The reaction O-H* + TiCl4 → O-TiCl3* + HCl (first ligand exchange) on GaN(0001) with every top Ga atom capped, three in four by OH and one in four by H2O (1.05 nm² cell) was studied in transition-state theory on ωB97M-V//r2SCAN+rVV10 (remark: r2SCAN+rVV10 missed its lab check on barriers; a higher saddle may lie on the way; other bonds change too; the polar slab has an unscreened field; the saddle may be that of another motion), where its log10 of the rate of crossing the barrier in s⁻¹ (from the gas at 1 Torr, per free site, 300 °C) equals 0.7, its log10 of the rate of crossing the barrier in s⁻¹ (from the gas at 1 Torr, per free site, 400 °C) equals 0.8, its log10 of the rate constant of crossing the barrier in s⁻¹ (from the adsorbed state, 100 °C) equals -5.0, its log10 of the rate constant of crossing the barrier in s⁻¹ (from the adsorbed state, 200 °C) equals -1.0, its log10 of the rate constant of crossing the barrier in s⁻¹ (from the adsorbed state, 300 °C) equals 1.6 and its log10 of the rate constant of crossing the barrier in s⁻¹ (from the adsorbed state, 400 °C) equals 3.5.